DFT results

According to DFT (PBEsol), Sn_{Co} in Co8PdS8 (I4/mmm) (1 in 16) has a density of states within about 0.4 eV of the Fermi level of 0.612 states/eV per atom.

According to r2SCAN+SOC, a neutral Ag vacancy in AgZn5Ga4 (R-3m) (40-atom cell) has a density of states within about 0.4 eV of the Fermi level of 0.268 states/eV per atom.